Task: estimate the MVS result for an ultrathin sheet of OsTlOCl₄.
Answer: work function 6.87 eV

Task: estimate the PBEsol result for Ca₃Mg₄Sc(110) [P4/mmm] (10.7 Å thick layer).
Answer: work function 3.29 eV

Task: estimate the r2SCAN+D3(BJ)+SOC result for Mg₂YAg(110) [F-43m] (9.9 Å thick layer).
Answer: work function 3.45 eV

Task: estimate the LDA result for UAg₂Tl₂Se₄(010) [C2/m] (4.2 Å thick layer).
Answer: work function 4.81 eV